Simulation summary

r2SCAN+U gives LiGe2VO6 (P21/c) an elastic tensor component C46 of 0.1 GPa.

r²SCAN predicts that Pd₃Ag₂Ga₈ (#10) has a Pd 4d partial density of states at the Fermi level per eV per Pd atom of 0.21, an Ag 4d partial density of states at the Fermi level per eV per Ag atom of 0.061, a Ga 4s partial density of states at the Fermi level per eV per Ga atom of 0.089 and a Ga 4p partial density of states at the Fermi level per eV per Ga atom of 0.27.

r2SCAN+rVV10 gives Cs2K2HgSb2 (R-3m) a closest Hg–Sb contact distance of 2.65 Å, a closest K–Sb contact distance of 3.70 Å and a closest Cs–Sb contact distance of 3.82 Å.

r²SCAN gives Pd3Bi2As2 (P21/c) a closest Pd–As contact distance of 2.47 Å and a closest Pd–Bi contact distance of 2.79 Å.

r2SCAN+rVV10 predicts that Cs₂NaEuBr₆ (#225) has an electron density-of-states effective mass of 6.7 m_e, an effective density of states at the conduction band edge at 300 K of 4.4e+20 cm⁻³, an energy difference from the first conduction band to the next with the same spin of 4.15 eV, a hole effective mass mp* of 2.8 m_e, a m*_DOS,h of 7.6 m_e and a 300 K effective density of valence-band states NV of 5.3e+20 cm⁻³.

r²SCAN predicts that Y₂Zn₅Al₃ (#72) has an interband contribution to ε2 at 3 eV of 19 and an interband contribution to ε2 at 5 eV of 6.8.

r2SCAN+rVV10 gives BaYS2 (R-3m) a Vzz(S) of -0.48 ×10²¹ V/m², a S quadrupolar asymmetry parameter ηQ of 0.00, a magnitude of the S quadrupole coupling constant of 0.804 MHz and a highest-frequency S NQR line of 0.402 MHz.

r²SCAN gives Ba₅Au₂O₈ (#139) a shear modulus μ of 34.3 GPa, a Young modulus of 91.3 GPa, a lateral contraction ratio ν of 0.33, a density ρ of 7.63 g cm⁻³, a bulk modulus B of 88.9 GPa and a universal anisotropic index of 2.0.

r²SCAN gives SrLa3Au2 (Pmc21) a Vzz(Sr) of 0.73 ×10²¹ V/m², a Sr quadrupolar asymmetry parameter ηQ of 0.80, a magnitude of the Sr quadrupole coupling constant of 5.40 MHz and a highest-frequency Sr NQR line of 0.851 MHz.

r²SCAN predicts that La₂YAg₃ (#123) has an intensity reflection coefficient at 450 nm of 45 %, an intensity reflection coefficient at 550 nm of 41 %, an intensity reflection coefficient at 633 nm of 54 % and an intensity reflection coefficient at 650 nm of 56 %.

r2SCAN+U shifted to the HSE06 gap gives BaWF7 (P21/m) a long-wavelength limit of the optical refractive index n∞ of 1.63, a high-frequency dielectric constant ε∞ of 2.66, a real part of the complex refractive index at 589 nm of 1.64, a double refraction at long wavelengths of 0.019, a Δn(589 nm) of 0.037 and a direct absorption onset at α = 1 μm⁻¹ of 5.14 eV.

r²SCAN predicts that CaScSn₂ (#38) has an intensity reflection coefficient at 450 nm of 49 %, an intensity reflection coefficient at 550 nm of 48 %, an intensity reflection coefficient at 633 nm of 43 % and an intensity reflection coefficient at 650 nm of 42 %.

r2SCAN+rVV10 gives Ba2BeAs2 (Ibam) a formation energy relative to the convex hull of 0.0 meV per atom, an atomisation energy per atom of 4.00 eV atom⁻¹ and a density ρ of 5.07 g cm⁻³.

r²SCAN predicts that Eu₂RhCuIn₄ (#38) has a plasma frequency ωp of 3.43 eV, a √⟨v_F²⟩ of 4.02 ×10⁵ m/s, an electrical resistivity times electron MFP of 18.8 ×10⁻¹⁶ Ω m², a minimum plasma frequency of 3.21 eV, a Drude plasma energy (maximum over directions) of 3.77 eV and a resistivity × MFP along the best axis of 15.2 ×10⁻¹⁶ Ω m².

r2SCAN+rVV10 gives FrNaCdSe₂ (#119) an average Bader volume per Fr atom of 43.0 Å3, an average Bader volume per Na atom of 8.8 Å3, an average Bader volume per Cd atom of 23.1 Å3 and an average Bader volume per Se atom of 39.3 Å3.

r²SCAN predicts that EuIrIn₄ (#51) has a closest Ir–In contact distance of 2.61 Å and a closest Eu–Ir contact distance of 3.11 Å.

r²SCAN predicts that BaYScO4 (Pnma) has a formation energy relative to the convex hull of 0.0 meV per atom, an atomisation energy per atom of 6.70 eV atom⁻¹ and a density ρ of 5.44 g cm⁻³.

r²SCAN gives CuInTiS3 (Cmcm) a real part of the dielectric constant at a wavelength of 633 nm of 4.9 and an imaginary part of the dielectric constant at a wavelength of 633 nm of 17.

r²SCAN predicts that VMn2Zn (P4/mmm) has an interband contribution to ε2 at 0.5 eV of 27, an interband contribution to ε2 at 0.75 eV of 24, an interband contribution to ε2 at 1 eV of 20, an interband contribution to ε2 at 1.25 eV of 17, an interband contribution to ε2 at 1.5 eV of 19 and an interband contribution to ε2 at 2 eV of 19.

r2SCAN+U gives K2FeF5 (C2/m) a B0 of 40 GPa.

r²SCAN predicts that Ca₂AuGe₃ (#70) has a plasma frequency ωp of 1.97 eV, a √⟨v_F²⟩ of 4.80 ×10⁵ m/s, an electrical resistivity times electron MFP of 62.2 ×10⁻¹⁶ Ω m², a minimum plasma frequency of 1.50 eV, a Drude plasma energy (maximum over directions) of 2.24 eV and a resistivity × MFP along the best axis of 50.4 ×10⁻¹⁶ Ω m².

r²SCAN predicts that Sc₄Ag₃In₂ (#12) has an intensity reflection coefficient at 450 nm of 47 %, an intensity reflection coefficient at 550 nm of 51 %, an intensity reflection coefficient at 633 nm of 52 % and an intensity reflection coefficient at 650 nm of 52 %.

r²SCAN predicts that Cs₃AmSb₂O₆ (#164) has an average volume per atom of 23 Å^3/atom.

r²SCAN predicts that Na₂PdH₄ (#139) has a valence-band hole effective mass within the ab plane of 9.5 m_e and a c-axis hole effective mass of 0.88 m_e.